Computed values

At the r²SCAN level, a Zn atom (bonded to 4 O; 3.86 Å from the defect) at an O vacancy holding one H (charge -1; as H on metal; the missing O was bonded to 2 In and 2 Zn; nearest metals In at 1.5 Å, In at 2.1 Å, Zn at 2.5 Å, Zn at 2.6 Å and Ga at 3.9 Å) in InGaZnO4 in a low-density amorphous state at 5.24 g/cm³ (remark: not checked against measurements; a learned potential made the glass; metals trap two of the electrons, and in HSE06 such forms are almost never as stable as charge +1; without the cell's charged background, about 0.2 eV higher per unit of positive charge; with the core hole its sign may differ) shows a Zn 1s binding energy shift in the initial-state approximation, relative to the Zn mean in the pristine film of 0.05 eV and a change in the atom's initial-state Zn 1s binding energy on introducing the defect of 0.09 eV.